cubic TlMnCl3; r2SCAN+rVV10; net spin moment: 0.00 μ_B/atom
Rb2W4O13 in P1; DFT (r2SCAN); net spin moment: 0.00 μ_B/atom
layered LiCrO2 in R-3m; hybrid DFT (HSE06); net spin moment: 0.00 μ_B/atom
Cd(OH)Br in P21/c; r2SCAN+rVV10; net spin moment: 0.00 μ_B/atom
Li3Zn3Si in P-3m1; r2SCAN+rVV10; net spin moment: 0.00 μ_B/atom
HgPbBi in P-6m2; DFT (r2SCAN); net spin moment: 0.00 μ_B/atom
KBiTeS in R3m; vdW-DF3-opt2; net spin moment: 0.00 μ_B/atom
CdB21N21 in P3; r2SCAN+D4; net spin moment: 0.00 μ_B/atom
Li3InTe2I2 in R-3m; r2SCAN+rVV10; net spin moment: 0.00 μ_B/atom
AuSiSb in R3m; DFT (r2SCAN); net spin moment: 0.00 μ_B/atom
AgSbS2 in C2/c; DFT (r2SCAN); net spin moment: 0.00 μ_B/atom
rhabdophane-type SmPO4; DFT (r2SCAN) (remark: 4f moments left out); net spin moment: 0.00 μ_B/atom
ordered CsI2.5Br0.5 in Cm; r2SCAN+rVV10; net spin moment: 0.00 μ_B/atom
CsSbO2 in Pbcm; DFT (r2SCAN); net spin moment: 0.00 μ_B/atom
Li5Cu2Ge2 in P-3m1; r2SCAN+rVV10; net spin moment: 0.00 μ_B/atom
Ti3Mo2In in P4/mmm; DFT (r2SCAN); net spin moment: 0.00 μ_B/atom
KCu2Si in R-3m; DFT (r2SCAN); net spin moment: 0.00 μ_B/atom
NaTi3N4 in Pmmm; DFT (r2SCAN); net spin moment: 0.00 μ_B/atom
TlAlF4 in P4/mmm; DFT (r2SCAN); net spin moment: 0.00 μ_B/atom
(NO)(ClF2) in P21/m; HSE06+D3; net spin moment: 0.00 μ_B/atom
Y4CuS3 in I4/mmm; DFT (r2SCAN); net spin moment: 0.00 μ_B/atom
GaRhO3 in P63/mmc; DFT (r2SCAN); net spin moment: 0.00 μ_B/atom
PrAgBr4 in P3; r2SCAN+rVV10 (remark: 4f moments left out); net spin moment: 0.00 μ_B/atom
Mg3Pd3GeSb2 in Imm2; DFT (PBEsol); net spin moment: 0.00 μ_B/atom